Q: What does r²SCAN give for GaN covered by amorphous Si₀.₈Al₀.₂O₀.₇₆N₀.₇₆ (remark: a learned potential made the glass)?
A: The insulator density is 2.576 g/cm³ and the insulator's optical permittivity is 2.961.

Q: What does r2SCAN+rVV10 give for B-terminated NbB₂ (0001) with an Au (111) overlayer?
A: The work of separation is 2.42 J/m², the work of adhesion (at most twice the metal's surface energy) is 2.42 J/m² and the spacing is 2.13 Å.

Task: estimate the r2SCAN+rVV10 result for orthorhombic PdGe (101) on tetragonal Ta₂Si (112).
Answer: work of separation 3.37 J/m², shortest distance across 2.50 Å and contact potential 0.91 eV

Q: What does r2SCAN+rVV10 with HSE06 band edges give for the hexagonal NbAu₂ (101̄0)/monoclinic SrAl₄O₇ (100) contact (remark: this method failed a lab check: a barrier's change between two metals on one substrate)?
A: The electron barrier is 0.93 eV and the hole barrier is 4.66 eV.

Q: What does r²SCAN give for the interface between ZrPt₃ and AlSb (110)?
A: The interface energy is 0.49 J/m².

Task: estimate the r²SCAN result for the interface between V₂AlC and AlGaN₂ (101̄0).
Answer: interface energy 0.27 J/m²

Task: estimate the r2SCAN+rVV10 with dielectric-dependent hybrid r2SCAN band edges result for tetragonal CuInS₂ (110)/cubic GaAs (110) (remark: this method missed its lab check).
Answer: conduction offset (film less substrate) -0.54 eV

Q: What does r2SCAN+rVV10 give for cubic HfO₂ (111) on orthorhombic AlGaN₂ (010) [wurtzite (10-10)]?
A: The work of separation is 1.73 J/m², the shortest distance across is 1.93 Å and the interface dipole is 0.00 eV.